Computed values

α-cristobalite SiO2(101) with single silanols (one OH per surface Si) at 4.9 per nm², reaction CoCp(CO)2 → Co(C5H5)(CO)* + CO (neutral ligand's displacement), 1.63 nm² cell by transition-state theory on rev-vdW-DF2//r2SCAN+rVV10 (remark: not checked against measurements; the products lie above the transition state) -> log rate (base 10, s⁻¹ per free site) with the gas at 1 Torr as the initial state, at 100 °C -15.8, log rate (base 10, s⁻¹ per free site) with the gas at 1 Torr as the initial state, at 200 °C -12.3, log rate (base 10, s⁻¹ per free site) with the gas at 1 Torr as the initial state, at 300 °C -9.9, log rate (base 10, s⁻¹ per free site) with the gas at 1 Torr as the initial state, at 400 °C -8.3, log10 of the surface reaction rate constant in s⁻¹, starting from the adsorbed state, at 100 °C -11.5, log10 of the surface reaction rate constant in s⁻¹, starting from the adsorbed state, at 200 °C -6.2
one-SH-one-H-per-dimer Ge(100)-(2×1) with all SH on the same side of the row, etch step (*Ge)2(*GeH)Ge(SH) + H2O(g) → (*Ge)2(*GeH)Ge(OH) + H2S(g) (H2O replacing SH), at a site where one Ge atom starts bonded to S at 2.26, Ge at 2.45, Ge at 2.46, Ge at 2.50 Å, 1.28 nm² cell by transition-state theory on ωB97M-V//r2SCAN+rVV10 with a CCSD(T) cluster correction (remark: r2SCAN+rVV10 missed its lab check on barriers) -> lg(r/s⁻¹) per free surface site at 25 °C, starting from the gas at a pressure of 1 Torr -15.7, lg(r/s⁻¹) per free surface site at 250 °C, starting from the gas at a pressure of 1 Torr -8.2, lg(r/s⁻¹) per free surface site at 600 °C, starting from the gas at a pressure of 1 Torr -4.1, log10 of the surface reaction rate constant in s⁻¹ at 25 °C, from the adsorbed state -11.4, log10 of the surface reaction rate constant in s⁻¹ at 250 °C, from the adsorbed state -1.5, log10 of the surface reaction rate constant in s⁻¹ at 600 °C, from the adsorbed state 3.7
Si(110), with one F on each top Si atom, etch step (*Si)(*SiF)2SiF + F2(g) → (*Si)(*SiF)SiF2 + *SiF2 (F2 breaking the Si-Si chain bond), 1.25 nm² cell by transition-state theory on r2SCAN+rVV10 (remark: this method missed its lab check on barriers; a lower path may exist; for an etchant aimed at that atom, though a free one may go elsewhere) -> log10 of the rate of passage through the TS in s⁻¹ per free site from the gas-phase reactant at 1 Torr and 25 °C 3.3, log10 of the rate of passage through the TS in s⁻¹ per free site from the gas-phase reactant at 1 Torr and 250 °C 3.4, log10 of the rate of passage through the TS in s⁻¹ per free site from the gas-phase reactant at 1 Torr and 600 °C 3.6, log10 k (k in s⁻¹, reaction from the adsorbed state, 25 °C) 10.2, log10 k (k in s⁻¹, reaction from the adsorbed state, 250 °C) 11.1
β-Si3N4(0001) slab covered with 6.0 F/nm² and 6.0 NH/nm², etch step (*N)2SiF2 + CH3F(g) → (*N)SiF3 + *N(CH3) (CH3F breaking the Si-N back bond; once the site has reacted with 1 HF; the site also has a dative bond to *NH2), 1.50 nm² cell by transition-state theory on rev-vdW-DF2//r2SCAN+rVV10 (remark: r2SCAN+rVV10 missed its lab check on barriers) -> log10 of the rate of passage through the TS in s⁻¹ per free site from the gas-phase reactant at 1 Torr and 25 °C -33.3, log10 of the rate of passage through the TS in s⁻¹ per free site from the gas-phase reactant at 1 Torr and 250 °C -18.5, log10 of the rate of passage through the TS in s⁻¹ per free site from the gas-phase reactant at 1 Torr and 600 °C -10.4, log10 k (k in s⁻¹, reaction from the adsorbed state, 25 °C) -27.6, log10 k (k in s⁻¹, reaction from the adsorbed state, 250 °C) -11.5, log10 k (k in s⁻¹, reaction from the adsorbed state, 600 °C) -2.8